Simulation summary

compound  system  method  remark  segregation energy from a substitutional site in bulk CuAl2 (negative if bound) (most stable site) [eV]
Mn substituting for Cu at the (211) twin boundary in θ-CuAl2  one solute atom per 0.74 nm²  PBEsol  not checked against measurements  -0.21